Compound	Space group	Case	Theory	Remark	Result
amorphous In2O3	-	In atom (bonded to 6 O; to 5 O without the defect; 2.38 Å from the defect) at interstitial H (charge -1; as a hydroxyl; nearest metals In at 2.4 Å, In at 2.6 Å, In at 2.6 Å, In at 2.9 Å and In at 2.9 Å)	HSE06 on r2SCAN geometries	such values missed their lab check, which had only other elements; a learned potential made the glass; it may ionize in a larger cell; metals trap two of the electrons, and in HSE06 such forms are almost never as stable as charge +1; includes a lasting rearrangement of the glass	quadrupole coupling C_Q of ¹¹⁵In 309 MHz
Cr at the coincidence interface of Cu(111) with Si-terminated 3C-SiC(111)	-	one solute atom per 0.72 nm², matched at 13:9 surface cells, rotated by 13.9°, SiC strained by -1.4% and -1.4%	RPBE	the same calculation in r2SCAN missed its lab check; an idealized interface, with no sites tried inside the SiC; the conductor would break within itself first; includes a transfer of charge that parted faces wouldn't have	Rice-Wang change in the work of separation per solute atom (negative if embrittling) (solute on the SiC fracture surface) -0.13 eV
2H-MoS2	P63/mmc	Cl on S's site next to O on S's site, 2H polytype, at the measured lattice, charge +1, C3v symmetry, local vibrational mode: the highest of 3	r²SCAN	-	isotope shift of the harmonic wavenumber (¹⁸O in place of ¹⁶O at the defect's O) -23.0 cm-1
In-Ga-O in the amorphous phase (In:Ga at. ratio 3:1)	-	O atom (bonded to 2 In and 1 Ga at 1.80 to 2.34 Å), defect-free, quenched sample 5	LAK on r2SCAN geometries	such values missed their lab check; a learned potential made the glass; the sign means little, as η is near 1	quadrupole coupling C_Q of ¹⁷O 3.23 MHz
hexagonal La2O3	P-3m1	N on O's site next to N on O's site, charge +2, spin 1, on the O site with 6 La at a mean 2.73 Å and the O site with 4 La at a mean 2.39 Å, about Cs symmetry, nucleus: La with 6 O at 2.31 to 2.86 Å and 1 N at 2.70 Å, 2.7 Å from the atom with the most spin, mean of 2 alike	PBEsol on HSE06 geometries	the isotropic part lacks core polarization	isotropic ¹³⁹La hyperfine coupling a 34.4 MHz; axial ¹³⁹La hyperfine coupling b (A∥ = a + 2b) 7.55 MHz
aqueous cleavage of the Si-Si bond of SiH(OSiH3)2-SiH3 (a cluster model of silicon's native oxide) by water (helped by H3PO4)	-	3 further explicit waters, etchant at 1 mol/L, associative path	PBE0-D3(BJ)/SMD//B3LYP-D4	this method missed its lab check	Gibbs energy barrier at 25 °C (largest rise from the reactants or any minimum reached first) 107.2 kJ/mol; log10 of the Eyring rate per bond in s⁻¹ (25 °C, 1 mol/L of etchant) -6.0
initially bare 4H-SiC(11-20), after adsorbing 11.2 H per nm²	-	reaction H(g) → H(surface), 1.07 nm² cell	r2SCAN+rVV10	this method missed its lab check on metals	mean reaction energy (from zero up to this coverage) -3.63 eV
aqueous SiH2(GeH3)-GeH3 + OH⁻ reaction (Si–Ge cleavage, SiGe cluster model)	-	2 further explicit waters, etchant at 1 mol/L, associative path	r2SCAN-D4/SMD//B3LYP-D4	this method missed its lab check; ωB97M-V's barriers for Ge and SiGe are far above those from measured etch rates	Gibbs energy barrier at 25 °C (largest rise from the reactants or any minimum reached first) 42.2 kJ/mol; log10 of the Eyring rate per bond in s⁻¹ (25 °C, 1 mol/L of etchant) 5.4
titanium(IV) carbide	Fm-3m, #225	O interstitial migration, at rest O takes a site of C and pushes that atom out	r2SCAN + harmonic transition-state theory	not checked against measurements; a lower path may have been missed; most of the impurity would be trapped at vacancies, so a measured diffusivity would be lower	log10 of the diffusivity in m²/s (100 °C) -65.8; log10 of the diffusivity in m²/s (400 °C) -39.9; log10 of the diffusivity in m²/s (800 °C) -27.9; activation energy of diffusion (Arrhenius slope at 400 °C) 4.30 eV; log10 of the diffusion prefactor D0 in m²/s (400 °C) -7.8
a-Si2N2O terminated by NH2 (1.7 nm⁻²), OH (3.4 nm⁻²) and NH (3.4 nm⁻²)	-	Al atom (bonded to 3 C, and to O of the surface) of intact adsorbed AlMe3, coverage 0.85 per nm²	r2SCAN on r2SCAN+rVV10 geometries	one small patch, and a learned potential made the glass; the surface is metastable, as it has a lower form	Bader charge of Al (ground state) 2.32 e; Bader charge of Al (with the core hole, counting its charge) 2.43 e; adsorbate's gain of Bader electrons with the core hole (which overstates the charge transfer) 0.15
alpha-cristobalite SiO2 (101) surface carrying 4.9 × 10¹⁴ single silanols/cm²	-	band of the O-H stretch of OH bonded to Hf (the 2nd highest in wavenumber of 3 such; one mode per cell) at the reacting site before the step Hf-O-H* + SiH(NMe2)3 → Hf-O-SiH(NMe2)2* + HNMe2 (earlier: HfCl4 binds at O-H and loses Cl as HCl, then H2O replaces the grafted group's Cl with OH, releasing HCl (three times)), 1.6 nm² cell	GGA-PBEsol	such values missed their lab check in r2SCAN+rVV10	harmonic wavenumber 3752 cm-1
the gas-phase ligand exchange Ti(C2H5)F3 + Zn(C2H5)2 → Ti(C2H5)2F2 + Zn(C2H5)F	-	-	ωB97X-D3(BJ)	-	Ti-F distance (reacting bond in the first reactant) 1.76 Å; Ti-F Mayer bond order (reacting bond in the first reactant) 0.95; Hirshfeld charge on the Ti in the first reactant 0.71 e; Zn-C distance (reacting bond in the second reactant) 1.96 Å; Zn-C Mayer bond order (reacting bond in the second reactant) 0.97; Hirshfeld charge on the Zn in the second reactant 0.48 e
metallic silver	Fm-3m, #225	substitutional Zn (Ag site) at the 1/2⟨110⟩ dislocation of edge character, Burgers vector 1/2⟨110⟩, line along ⟨112⟩, glide plane (111), one defect per 9.9 Å of line	GGA-PBEsol	-	distance from Zn to its nearest atom (at the core) 2.67 Å; Löwdin charge of Zn (at the core) 0.74 e; distance of its best site from the core's centre 5.5 Å; excess Voronoi volume of its best site in the clean core -2.0 %
In-Zn-O in the amorphous phase (In:Zn at. ratio 1:5)	-	Zn atom (bonded to 4 O; 2.50 Å from the defect) at interstitial H (charge -1; as a hydroxyl; nearest metals Zn at 2.3 Å, Zn at 2.5 Å, Zn at 2.5 Å, Zn at 2.5 Å and In at 2.8 Å)	HSE06 on r2SCAN geometries	such values missed their lab check; a learned potential made the glass; it may ionize in a larger cell; metals trap two of the electrons, and in HSE06 such forms are almost never as stable as charge +1; includes a lasting rearrangement of the glass; the sign means little, as η is near 1	quadrupole coupling C_Q of ⁶⁷Zn 21.8 MHz
extra H atom placed interstitially in amorphous In-Ga-Sn-Zn oxide with In:Ga:Sn:Zn = 2:1:1:2	-	145-atom sample no. 3	r²SCAN	a learned potential made the glass; not checked against measurements; the RPA puts such levels lower in energy	transition level below conduction band (+1/-1, between each charge's most stable site, counting only the hydride at -1) -0.87 eV; transition level below conduction band (+1/-1, between each charge's most stable site) -0.56 eV
rs-ZnO with 4.17 cation% Li and 4.17 cation% Al	-	stress-free, one quasi-random Zn44Li2Al2O48 cell	HSE06 on r2SCAN+rVV10 geometries	this method missed its lab check	computed band gap (counting any defect levels) 2.94 eV
C-type scandium(III) oxide	-	Va_Sc-N_O associate, charge +4, C1 symmetry, local vibrational mode: the highest of 5 found about its light atoms	PBEsol at r2SCAN's lattice	its lab check passed, but had no case like this	harmonic wavenumber 1491 cm-1
amorphous HfO2 on amorphous InGaZnO4	-	interstitial O (charge 0; 0.5 Å into the amorphous HfO2 from the interface; nearest its centre are O at 0.0 Å, O at 1.5 Å and Hf at 2.1 Å) in a stack	PBEsol on HSE06 geometries	atoms' shifts narrowly missed their lab check; one small model of the interface	initial-state O 1s binding-energy shift caused by the defect (one atom 1.5 Å from the defect's centre) 2.23 eV; initial-state Hf 4f binding-energy shift caused by the defect (one atom 2.1 Å from the defect's centre) -0.11 eV; initial-state Zn 2p binding-energy shift caused by the defect (one atom 2.2 Å from the defect's centre) -0.23 eV; initial-state Zn 2p binding-energy shift caused by the defect (one atom 2.5 Å from the defect's centre) -0.05 eV; initial-state O 1s binding-energy shift caused by the defect (one atom 2.7 Å from the defect's centre, the lower in value of 2 sorts there) -0.10 eV; initial-state O 1s binding-energy shift caused by the defect (one atom 2.7 Å from the defect's centre, the higher in value of 2 sorts there) -0.04 eV
bare Rh(111)	-	ordered monolayer of the phosphonic acid C6H6F9O3P (R-PO(OH)2 → RPO3H* + ½ H2, R = 1H,1H,2H,2H-perfluorohexyl), 2.3 molecules per nm², 1 per cell	optB88-vdW on rev-vdW-DF2 geometries	not checked against measurements	reaction energy per molecule (from the uncoated surface and the gas, negative if favourable) -1.85 eV
a-In–Ga–Zn–O with cation ratio In:Ga:Zn = 3:1:1	-	O atom (bonded to 2 In, 1 Ga and 1 Zn at 1.99 to 2.50 Å), defect-free, quenched sample 6	LAK on r2SCAN geometries	such values missed their lab check; a learned potential made the glass	quadrupole coupling C_Q of ¹⁷O -2.08 MHz
bare Co(0001)	-	surface Co atom (bonded to 9 Co, and to Ti of the adsorbate; level with the adsorbate-free surface's top heavy atom; one of 2 alike) beside the adsorbed product of the step Ti(NMe2)4 → Ti(NMe2)3* + NMe2*, coverage 1.19 per nm²	PBEsol ΔSCF on r2SCAN+rVV10 geometries	its lab check passed, but had no case like this; its calibration, in a metal, may not carry over; the product may have lower forms; about the mean of a spin-split line	core-level Co 2p3/2 binding energy (from the Fermi level, calibrated to one measured line) 778.26 eV
CH3CHCH adsorbed on Al/Cu-terminated θ-CuAl2(101)	-	-	rev-vdW-DF2	-	shortest bond from adsorbate C to surface Al 1.98 Å; shortest bond from adsorbate C to surface Cu 2.18 Å; C-H bond length within the adsorbate 1.10 Å; longest C-C bond length within the adsorbate 1.50 Å
titanium disilicide	Cmcm, #63	Bi_Ti center	PBEsol on r2SCAN geometries	not checked against measurements	solution energy (against bulk Bi and bulk Ti) 7.19 eV
titanium	P63/mmc, #194	freestanding 0.45-nm-thick (10-11)-oriented thin film, 4 atomic layers, both faces Ti-terminated and cut 0.37 Å above the next layer, 300 K, current along [11-2-3]	RPBE on rescaled r2SCAN geometries	not checked against measurements; very sensitive to the Fermi level	ballistic conductance per width (Fermi level shifted by -0.2 eV) 2.51 G₀/nm; ballistic conductance per width (Fermi level shifted by -0.1 eV) 1.55 G₀/nm; ballistic conductance per width (Fermi level shifted by +0.1 eV) 1.85 G₀/nm; ballistic conductance per width (Fermi level shifted by +0.2 eV) 4.03 G₀/nm